Simulation summary

Formula; Space group; Case; Theory; Electron affinity [eV]
ordered In0.5Ga0.5Te; I4/mcm, No. 140; (101) surface, slab thickness = 7.8 Å; DFT-PBEsol; 4.02